DFT results

| Compound | Space group | Functional | Density of states at the Fermi energy [per eV per atom] |
|---|---|---|---|
| Pt14NbTa | P4/mmm | r2SCAN meta-GGA | 0.78 |